PBE+D3(BJ) run on Li4SiGeO6 (space group Cm, no. 8) finished: calculated E_gap = 4.30 eV